Computed values

Within MACE-MPA-0 (machine-learned potential), CoCu5 (#123) is found to have a shear modulus (Hill average) of 52.09 GPa, a Young's modulus (Hill average) of 138.8 GPa, an elastic constant C11 of 238.5 GPa, an elastic constant C12 of 60.84 GPa, an elastic constant C13 of 115.6 GPa and an elastic constant C33 of 180.5 GPa.
Within MACE-MPA-0 (machine-learned potential), Ag4Ru5 (#139) is found to have a shear modulus (Hill average) of 74.34 GPa, a Young's modulus (Hill average) of 191.8 GPa, an elastic constant C11 of 347.7 GPa, an elastic constant C12 of 54.55 GPa, an elastic constant C13 of 102.4 GPa and an elastic constant C33 of 189.6 GPa.
Within PET-OMAD-S (machine-learned potential), CuGa2Te4 (#121) (Fmm2 symmetry before geometry optimization) is found to have a shear modulus (Hill average) of 15.19 GPa, a Young's modulus (Hill average) of 39.88 GPa, an elastic constant C11 of 52.60 GPa, an elastic constant C12 of 30.55 GPa, an elastic constant C13 of 28.16 GPa and an elastic constant C33 of 42.55 GPa.
Within EAM (force field), MgCu5 (#189) is found to have a shear modulus (Hill average) of 19.62 GPa, a Young's modulus (Hill average) of 55.37 GPa, an elastic constant C11 of 107.2 GPa, an elastic constant C12 of 88.55 GPa, an elastic constant C13 of 94.50 GPa and an elastic constant C33 of 215.7 GPa.
Within PBEsol, Al6PAs5 (#146) is found to have a shear modulus (Hill average) of 38.97 GPa, a Young's modulus (Hill average) of 99.55 GPa, an elastic constant C11 of 131.9 GPa, an elastic constant C12 of 52.22 GPa and an elastic constant C13 of 37.88 GPa.
Within PET-OMat-S (machine-learned potential), Ni3AuIn2 (#191) is found to have a shear modulus (Hill average) of 36.26 GPa, a Young's modulus (Hill average) of 97.91 GPa, an elastic constant C11 of 165.0 GPa, an elastic constant C12 of 100.8 GPa, an elastic constant C13 of 67.83 GPa and an elastic constant C33 of 178.4 GPa.
Sc2GeTe4 (#227) was studied in SevenNet-0 (machine-learned potential), where its shear modulus (Hill average) equals 7.29 GPa, its Young's modulus (Hill average) equals 20.51 GPa, its elastic constant C11 equals 43.15 GPa, its elastic constant C12 equals 33.72 GPa, its elastic constant C44 equals 9.76 GPa and its Poisson's ratio (Hill average) equals 0.407.
HfMnRhGe (#216) was studied in BLYP (remark: doubtful: differences from other cells or methods may come from unequal k-meshes, smearings or other settings), where its shear modulus (Hill average) equals 53.85 GPa, its Young's modulus (Hill average) equals 145.6 GPa, its elastic constant C11 equals 253.7 GPa, its elastic constant C12 equals 119.4 GPa and its elastic constant C44 equals 46.45 GPa.